Computed values

formula	system	method	remark	result
(2×1)-reconstructed Ge(100) surface with each dimer atom capped by one H	N atom (in C6H18N3Zr; bonded to 2 C and Zr; one of 3 alike) of the adsorbed product of the step Ge-H* + Zr(NMe2)4 → Ge-Zr(NMe2)3* + HNMe2, surface coverage 0.78 nm⁻²	HSE06 ΔSCF on r²SCAN+rVV10 geometries	its lab check passed, but had no case like this; the product may have lower forms	N 1s binding energy (referenced to the vacuum level of the adsorbate-free surface, calibrated to one measured line) 402.93 eV
bare AlN (10-10) substrate	surface N atom (bonded to 3 Al, and to Zr of the adsorbate; 0.2 Å above the adsorbate-free surface's top heavy atom) beside reacted ZrCp(NMe2)3 (split into C9H17N2Zr (on Al and N) and C2H6N (on Al)), surface coverage 0.59 nm⁻²	PBEsol ΔSCF on r²SCAN+rVV10 geometries	its lab check passed, but had no case like this; other products may be lower	N 1s binding energy (referenced to the vacuum level of the adsorbate-free surface, calibrated to one measured line) 401.30 eV; ΔBE(N 1s) vs. the substrate peak -0.06 eV
aminated m-HfO2(001) with 3.8 bridging NH2/nm² and 3.8 bridging OH/nm²	surface N atom (bonded to 2 H, O and Hf; donating an H bond to O; 0.1 Å above the adsorbate-free surface's top heavy atom) beside reacted XeF2 (split into Xe (with no bond to the surface) and 2 × F (on Hf)), surface coverage 0.95 nm⁻²	r²SCAN ΔSCF on r²SCAN+rVV10 geometries	its lab check passed, but had no case like this; the surface is metastable, as it has a lower form; other products may be lower; less sure, as electrons probably drifted into a level that the hole pulls down	N 1s binding energy (referenced to the vacuum level of the adsorbate-free surface, calibrated to one measured line) 406.17 eV
clean W(110) surface	N atom (bonded to 2 C and Si, and to W of the surface) of intact adsorbed SiMe3(NEt2), surface coverage 0.88 nm⁻²	r²SCAN ΔSCF on r²SCAN+rVV10 geometries	its lab check passed, but had no case like this	binding energy of the N 1s photoemission line (zero at the Fermi level, calibrated using one measured line) 399.31 eV
bare TiN(100)	surface N atom (bonded to 5 Ti, and to W of the adsorbate; level with the adsorbate-free surface's top heavy atom) beside intact adsorbed WCl5, coverage 0.86 per nm²	PBEsol ΔSCF on r²SCAN+rVV10 geometries	its lab check passed, but had no case like this	binding energy of the N 1s photoemission line (zero at the Fermi level, calibrated using one measured line) 397.92 eV; ΔBE(N 1s) vs. the substrate peak 0.49 eV
OH-terminated α-quartz SiO2(0001) with 9.7 OH nm⁻² as geminal silanols	N atom (in C6H20AlN3; bonded to H, 2 C and Al; donating an H bond to O; N-C 1.48 to 1.49 Å, N-Al 1.98 Å) of reacted Al(NMe2)3 (turned into C6H20AlN3 (with H2 from the slab, on O)), surface coverage 0.70 nm⁻²	PBEsol ΔSCF on r²SCAN+rVV10 geometries	its lab check passed, but had no case like this; other products may be lower	N 1s binding energy (referenced to the vacuum level of the adsorbate-free surface, calibrated to one measured line) 407.10 eV
clean m-ZrO2(-111)	N atom (in C4H10N; bonded to 2 C, and to Zr of the surface) of reacted Ta(NtBu)(NEt2)3 (split into C12H29N3Ta (on O and Zr) and C4H10N (on Zr)), surface coverage 0.56 nm⁻²	r²SCAN ΔSCF on r²SCAN+rVV10 geometries	its lab check passed, but had no case like this; other products may be lower	N 1s binding energy (referenced to the vacuum level of the adsorbate-free surface, calibrated to one measured line) 402.11 eV
Si(100)-(2×1), with one OH and one H on each dimer, and every OH on the same side of the row	N atom (in C16H41HfN4; bonded to H, 2 C and Hf) of reacted Hf(NEt2)4 (turned into C16H41HfN4 (with H from the slab, on O)), coverage 0.42 per nm²	PBEsol ΔSCF on r²SCAN+rVV10 geometries	its lab check passed, but had no case like this; the surface is metastable, as it has a lower form; other products may be lower	N 1s binding energy (referenced to the vacuum level of the adsorbate-free surface, calibrated to one measured line) 404.15 eV
clean β-Si3N4(10-10) surface	surface N atom (bonded to 3 Si; 2.0 Å below the adsorbate-free surface's top heavy atom; N-Si 1.75 to 1.77 Å) beside intact adsorbed Hf(NMe2)4, surface coverage 0.76 nm⁻²	PBEsol ΔSCF on r²SCAN+rVV10 geometries	its lab check passed, but had no case like this; at best metastable, as a reacted form is lower; a bond of the surface opens	N 1s binding energy (referenced to the vacuum level of the adsorbate-free surface, calibrated to one measured line) 403.42 eV; ΔBE(N 1s) vs. the substrate peak -0.24 eV
hydroxylated (0001) surface of α-Al2O3 with a bridging OH density of 15.3 nm⁻²	N atom (in a molecule with no bond to the surface; bonded to 2 C and Ta; N-C 1.45 Å, N-Ta 1.98 Å) of intact adsorbed Ta(NMe2)5, surface coverage 0.73 nm⁻²	r²SCAN ΔSCF on r²SCAN+rVV10 geometries	its lab check passed, but had no case like this	N 1s binding energy (referenced to the vacuum level of the adsorbate-free surface, calibrated to one measured line) 402.74 eV
bare GaN (10-10) substrate	surface N atom (bonded to 3 Ga, and to S of the adsorbate; 0.1 Å above the adsorbate-free surface's top heavy atom) beside reacted SF6 (split into F3S (on N), F (on N) and 2 × F (on Ga)), surface coverage 1.01 nm⁻²	PBEsol ΔSCF on r²SCAN+rVV10 geometries	its lab check passed, but had no case like this; other products may be lower	N 1s binding energy (referenced to the vacuum level of the adsorbate-free surface, calibrated to one measured line) 402.65 eV; ΔBE(N 1s) vs. the substrate peak 0.57 eV
amorphous InGaZnO4 with 6.9 OH groups/nm²	N atom (in C2H7NSi; bonded to 2 C and Si; accepting an H bond from O) of the adsorbed product of the step O-H* + O-SiH(NMe2)2* → (O)2SiH(NMe2)* + HNMe2 (earlier: SiH(NMe2)3 binds at O-H and loses NMe2 as HNMe2), surface coverage 0.86 nm⁻²	PBEsol ΔSCF on r²SCAN+rVV10 geometries	its lab check passed, but had no case like this; one small patch, and a learned potential made the glass; the surface is metastable, as it has a lower form; the product may have lower forms	N 1s binding energy (referenced to the vacuum level of the adsorbate-free surface, calibrated to one measured line) 403.20 eV
hydroxylated wurtzite ZnO(0001) (5.6 bridging OH/nm²)	N atom (bonded to 2 C and Si, and to Zn of the surface; one of 2 alike) of intact adsorbed SiMe2(NMe2)2, surface coverage 0.92 nm⁻²	HSE06 ΔSCF on r²SCAN+rVV10 geometries	its lab check passed, but had no case like this; the slab has an unscreened polarization field; the slab's own field lowers the top's lines by roughly 0.2 eV against the substrate's; a bond of the surface opens	N 1s binding energy (referenced to the vacuum level of the adsorbate-free surface, calibrated to one measured line) 402.33 eV